DFT results

a vacuum-separated Hf0.5Zr0.5O2 (010) slab containing 6 cation planes and constructed from the antipolar orthorhombic structure (space group Pbca) (indexed on a 10.0 × 5.2 × 5.1 Å cell, Hf and Zr in alternate planes, with 2 × (O replaced by NH) on each face per 51 Å² cell) was studied in PBEsol on r²SCAN+rVV10 geometries (remark: not checked against measurements; the bare film is only metastable), where its substitution energy relative to the clean slab, per O replaced by NH, with NH3 as reactant and H2O as by-product (negative if exothermic) equals 0.782 eV.